First-principles data

HSE06 under pressure (with r²SCAN+rVV10's cells and pressures) predicts that Cs2OsO4Br2 (No. 160) has a HSE06 bandgap deformation potential dE_g/dlnV of -1.05 eV and a volume deformation potential aV of the smallest direct HSE06 gap of -1.22 eV.
HSE06, on r²SCAN's cells gives Tl6SnI10 (P-31c) a HSE06 bandgap deformation potential dE_g/dlnV of 3.76 eV and a HSE06 bandgap pressure coefficient dE_g/dP of -253.7 meV per GPa.
HSE06 under pressure (with r²SCAN+rVV10's cells and pressures) gives CsBaSb (P4/nmm) a HSE06 bandgap deformation potential dE_g/dlnV of -2.55 eV and a volume deformation potential aV of the smallest direct HSE06 gap of -2.47 eV.
HSE06 under pressure (with r²SCAN+rVV10's cells and pressures) predicts that Rb2LiGaBr6 (No. 225) has a HSE06 bandgap deformation potential dE_g/dlnV of -0.43 eV and a volume deformation potential aV of the smallest direct HSE06 gap of -0.43 eV.
HSE06 under pressure (with r²SCAN+rVV10's cells and pressures) gives CsTl4Br5 (P4/mmm) a HSE06 bandgap deformation potential dE_g/dlnV of 2.61 eV and a volume deformation potential aV of the smallest direct HSE06 gap of 2.34 eV.
HSE06 under pressure (with r²SCAN+rVV10's cells and pressures) predicts that CsRbSe (Pnma) has a HSE06 bandgap deformation potential dE_g/dlnV of -3.92 eV and a volume deformation potential aV of the smallest direct HSE06 gap of -3.92 eV.
HSE06, on r²SCAN's cells predicts that Cs2Se (No. 61) has a HSE06 bandgap deformation potential dE_g/dlnV of -2.74 eV and a HSE06 bandgap pressure coefficient dE_g/dP of 402.1 meV per GPa.
HSE06, on r²SCAN's cells predicts that CaSe (P63/mmc) has a HSE06 bandgap deformation potential dE_g/dlnV of 1.35 eV and a HSE06 bandgap pressure coefficient dE_g/dP of -27.6 meV per GPa.
HSE06, on r²SCAN+rVV10's cells gives TlLaSe2 (R-3m) a HSE06 bandgap deformation potential dE_g/dlnV of 5.23 eV and a HSE06 bandgap pressure coefficient dE_g/dP of -127.6 meV per GPa.
HSE06 under pressure (with r²SCAN+rVV10's cells and pressures) gives antifluorite K2Se a HSE06 bandgap deformation potential dE_g/dlnV of -2.52 eV and a volume deformation potential aV of the smallest direct HSE06 gap of -3.38 eV.
HSE06 under pressure (with r²SCAN+rVV10's cells and pressures) gives Rb2Se (No. 62) a HSE06 bandgap deformation potential dE_g/dlnV of -3.15 eV and a volume deformation potential aV of the smallest direct HSE06 gap of -3.15 eV.
HSE06 under pressure (with r²SCAN's cells and pressures) predicts that Cs3SeS2 (No. 189) has a HSE06 bandgap deformation potential dE_g/dlnV of 1.64 eV and a volume deformation potential aV of the smallest direct HSE06 gap of 0.46 eV.